DFT results

We ran r2SCAN+rVV10 on a wurtzite-type Al0.67Sc0.33N(0001) capacitor with Ti-terminated TiN(111) electrodes at zero bias (8 cation planes thick, ordered alloy with zigzag chains of the rarer cation, rock-salt TiN strained to fit the film, abrupt single-domain model, with Al in place of all the outermost cations at its top interface, polarized away from the top interface, at the interface that the polarization points away from) (remark: not checked against measurements; the electrode is strained by up to 5.6%) and found that its areal density of contacts from the film's N to the electrode's Ti is 25.3 per nm², its shortest length of contacts from the film's N to the electrode's Ti is 2.18 Å, its mean length of contacts from the film's N to the electrode's Ti is 2.33 Å, its areal density of contacts from the film's Al to the electrode's Ti is 21.7 per nm², its shortest length of contacts from the film's Al to the electrode's Ti is 2.59 Å and its mean length of contacts from the film's Al to the electrode's Ti is 2.81 Å.